First-principles data

CdHg3SeTe3 in P4/mmm
functional: DFT-r2SCAN
remark: doubtful: it includes the strain energy of another functional's geometry
formation energy from the elements: -0.13 eV per atom

SnPtS₄ in P-3m1, no. 164
functional: DFT-PBEsol
remark: doubtful: it includes the strain energy of another functional's geometry
formation energy from the elements: -0.39 eV per atom

SnGeSb₈Te₁₄ in P2/m, no. 10
functional: PET-OMat-S (machine-learned potential)
remark: doubtful: it includes the strain energy of another functional's geometry
formation energy from the elements: -0.13 eV per atom

CdMgO₂ in P3m1, no. 156
functional: MACE-MPA-0+D3(BJ) (machine-learned potential)
formation energy from the elements: -1.95 eV per atom